Simulation summary

amorphous InGaZnO$_{4}$, In atom (bonded to 5 O at 2.05 to 2.19 Å), non-defective cell, melt-quench realization 3; LAK on r2SCAN geometries (remark: such values missed their lab check, which had only other elements; a learned potential made the glass; the sign means little, as η is near 1); quadrupole coupling C_Q of ¹¹⁵In: 114 MHz